Simulation summary

substitutional hydrogen on an oxygen site, H_O, in amorphous indium tin zinc oxide (In:Sn:Zn = 4:1:1) by HSE06 (relaxed in HSE06) (remark: a learned potential made the glass; not checked against measurements) => std. dev. of ΔE_r per H over sites, vacancy filled from H2 gas, charge 0 when empty and +1 when filled, Fermi level at the conduction band minimum 0.28 eV, std. dev. of ΔE_r per H over sites, vacancy filled from H2 gas, charge +2 when empty and +1 when filled, Fermi level at the conduction band minimum 0.45 eV
hydroxylated hexagonal La2O3(0001), with 10.0 OH per nm², C atom (in C6H17HfN2O; bonded to 3 H and C; one of 2 alike) of the adsorbed product of the step O-Hf(NEtMe)3* + H2O → O-Hf(NEtMe)2(OH)* + HNEtMe (earlier: Hf(NEtMe)4 binds at O-H and loses NEtMe as HNEtMe), coverage 0.83 per nm² by r2SCAN+rVV10 (remark: one of several forms of this termination; the surface is metastable, as it has a lower form; the product may have lower forms) => C–H bond length 1.09 Å, bond distance R(C–C) 1.53 Å, Δz above the uppermost heavy atom of the adsorbate-free surface 5.0 Å
polar orthorhombic (Pca21) HfO2 with La on 6.25% of the cation sites and V on 6.25% of the cation sites, stress-free, one quasi-random Hf28La2V2O64 cell, single domain, axis 1 the long one and 3 along the polarization as counted from fluorite by r²SCAN (remark: not checked against measurements) => C11 283 GPa, C22 357 GPa, C33 374 GPa, C23 128 GPa, C13 92 GPa, C12 108 GPa
TaN (space group P-62m), Si_Ta, lowest of the nonequivalent sites, elemental-reference or zero-vacancy-energy bounds for the rich limits, equilibrium with other compounds disregarded by optB86b-vdW on r2SCAN geometries (remark: not checked against measurements; may not be converged with the cell's size) => Si impurity formation energy in the Ta-rich limit, referenced to bulk Si 2.65 eV, Si impurity formation energy in the N-rich limit, referenced to bulk Si -0.03 eV
amorphous InGaZnO_x (In/Ga/Zn molar ratio 1/1/4), Zn atom (bonded to 5 O at 2.01 to 2.15 Å), pristine, quenched model 5 by r²SCAN (remark: such values missed their lab check; a learned potential made the glass) => electric quadrupole interaction constant C_Q(⁶⁷Zn) 18.7 MHz, electric field gradient asymmetry parameter 0.87
water attack on the Si-O bond of SiF3-OH, assisted by H3PO4, in aqueous solution, plus 3 explicit H2O, etchant conc. 1 M, proceeding associatively by PBE0-D3(BJ)/SMD//B3LYP-D4 (remark: this method missed its lab check) => relative Gibbs energy of TS4 (Si-O bond breaking, 25 °C, separated reactants set to zero) 29.5 kJ mol⁻¹, ΔG of the product complex vs. separated reactants (25 °C) 3.3 kJ mol⁻¹
IrSi (space group Pnma), Hf diffusing by the vacancy mechanism, Ir-substitutional, in a pair with V_Ir, axes chosen so that c > a > b by PBEsol on r2SCAN geometries (remark: not checked against measurements) => solute–vacancy binding enthalpy at 0 K (positive when the pair is bound) 0.38 eV
gas-phase dissociative ionization e⁻ + MgCp(NCO) → Mg(NCO) + Cp⁺ + 2 e⁻ by CCSD(T)//ωB97X-D3(BJ) (remark: not checked against measurements) => thermodynamic energy threshold E_thr at 0 K 12.09 eV